DFT results

beta-molybdenum monoboride, -0.8% uniaxial strain along [010]; AM05 (remark: doubtful: the k-mesh, or the interpolation on it, may be too coarse); mean density of states in a window of roughly ±0.2 eV centred on EF: 0.453 states/eV per atom; mean Fermi velocity ⟨vF⟩: 5.688 10⁵ m/s
AgCrZr2 (P4/mmm), +2% biaxial strain in the (001) plane, other dimensions held; PBEsol; mean density of states in a window of roughly ±0.2 eV centred on EF: 1.065 states/eV per atom; mean Fermi velocity ⟨vF⟩: 2.946 10⁵ m/s; total energy per atom referenced to zero strain: 10.93 meV atom⁻¹; average in-plane stress (tensile positive): 5.070 GPa